DFT results

InGa6Al (P4/mmm) was studied in DFT-r2SCAN, where its number of electrons in occupied 4p states per Ga atom equals 1.8, its centroid of the occupied Ga 4p PDOS (E_F = 0) equals -4.20 eV, its number of electrons in occupied 3p states per Al atom equals 1.8 and its centroid of the occupied Al 3p PDOS (E_F = 0) equals -4.85 eV. Al4Gd4O11 (No. 1) was studied in DFT-r2SCAN, where its elastic modulus c24 equals 5.9 GPa, its elastic modulus c25 equals -0.4 GPa, its elastic modulus c26 equals 15.1 GPa, its elastic modulus c34 equals 3.9 GPa, its elastic modulus c35 equals -2.0 GPa and its elastic modulus c36 equals 9.1 GPa. Within r²SCAN+rVV10, GaPaCl5 (C2/c) is found to have a calculated band gap E_g of 1.15 eV. Within DFT-r2SCAN, GaAu2Y (No. 194) (remark: metallic, and in good metals electrons carry most of the heat) is found to have a K/μ of 2.83, a compressional wave velocity of 3.75 km/s, a sound velocity v_T (shear mode) of 1.84 km/s, an average sound velocity of 2.06 km/s, a Debye temp. of 226 K and an amorphous limit of the lattice thermal conductivity of 0.56 W/(m K).